[PET-OMat-S (machine-learned potential)] cubic V3Mo5 (No. 229) (remark: without LO-TO splitting): top optical phonon = 287 cm-1
[PET-OMAD-S (machine-learned potential)] triclinic LuO2 (No. 2), keeping the YO2 lattice (remark: without LO-TO splitting): top optical phonon = 1037 cm-1